rubidium fluoroborate [I4_1/amd] by an optimally tuned hybrid (PBE-based) -> tuned short-range Hartree–Fock exchange fraction 49.0 %, spread Ω of the Wannier function used in the optimal tuning 1.28 Å²
intermetallic Li2Tl [Cmcm] by r2SCAN, harmonic -> lowest Γ-point optical phonon frequency (r2SCAN, negative if imaginary) 34 cm^-1, highest q = 0 phonon frequency from the analytic part of the r2SCAN dynamical matrix 348 cm^-1, r2SCAN minimum phonon frequency ω_min over cell-doubling modes (< 0 if imaginary) 31 cm^-1, phonon ω_min (r2SCAN, negative if imaginary, else 0) 0 cm^-1, maximum phonon wavenumber at the r2SCAN level 357 cm^-1, average phonon frequency ⟨ω⟩ calculated with r2SCAN 196 cm^-1
Ba2TiO6Te [R3] by r²SCAN -> atomic volume 15 Å³/atom
Cs2HBr [P4/mmm] by G₀W₀@r2SCAN, before the exciton -> calculated G0W0 band gap without excitonic effects 5.39 eV
rhodium boride Rh8B [Fm-3m] by r²SCAN -> formation energy from the elements 0.0 eV atom⁻¹
Ru3Sc3PS2 [P-62m] by GGA-PBE -> formation energy from the elements -1.1 eV atom⁻¹
manganese nickel hydride MnNi3H [Pm-3m] by GGA-PBE -> maximum on-site magnetic moment 3.49 μ_B, saturation magnetization 1.11 T, magnitude of the spin polarization at the Fermi level 26 %, energy by which FM order is favored over the best competing order 113 meV per magnetic atom
copper nickel oxide CuNiO2 [C2/m] by r²SCAN -> mass density 6.58 g cm⁻³, cohesive energy 4.44 eV atom⁻¹
TiTeI [R3m] by r2SCAN+rVV10 -> mass density 5.63 g cm⁻³, energy above the convex hull of competing phases 7 meV per atom, cohesive energy 3.86 eV atom⁻¹
La5Cr3Tc3O18 [P1] by r2SCAN+U -> mass density 6.61 g cm⁻³, energy above the convex hull of competing phases 34 meV per atom
lithium manganese iron oxide Li3MnFe4O8 [P1] by r²SCAN -> magnetic moment per atom 0.0 μ_B/atom
Na8Li3Au5O8 [Amm2] by r2SCANh -> calculated E_gap 2.9 eV